Formula & System & Functional & Remark & Result \\
\hline
a single Cu adatom on one layer of pseudomorphic Pd on Cu(100) & - & r2SCAN+rVV10 & not checked against measurements; a lower route may have been missed; the adatom is partly embedded, or the surface buckles under it; the added element's arrangement is assumed & surface migration energy by the hopping mechanism, easiest direction 0.549 eV \\
Ge(100)-(2×1), with one Br on each dimer atom & etch step (*Ge)2GeBr2 + HBr(g) → (*Ge)GeBr3 + *GeH (HBr breaking the Ge-Ge back bond; once the site has reacted with 1 Br2), 1.28 nm² cell & rev-vdW-DF2//r2SCAN+rVV10 & r2SCAN+rVV10 missed its lab check on barriers; includes the strain of a crowded layer; one ligand starts as a bridge to another atom; other bonds change too & forward barrier from the adsorbed state 1.85 eV; E(TS) − E(separated reactants) 1.65 eV; energy barrier for the reverse reaction 0.37 eV \\